Be2B, (111)-cut slab, approximately 11 Å thick; GGA-PBEsol; theoretical band gap 0.0 eV